DFT results

crystal & system & theory & remark & core-level Hf 4f7/2 binding energy (from the vacuum level of the adsorbate-free surface, calibrated to one measured line) [eV] \\
\hline
bare m-HfO$_2$(001) surface & surface Hf atom (bonded to 6 O; 0.7 Å below the adsorbate-free surface's top heavy atom) beside intact adsorbed Mo(CO)6, coverage 0.95 per nm² & PBEsol ΔSCF on r²SCAN+rVV10 geometries & its lab check passed, but had no case like this; the surface is metastable, as it has a lower form; its calibration, in a metal, may not carry over; a bond of the surface opens; less sure for a transition metal in a compound & 21.32 \\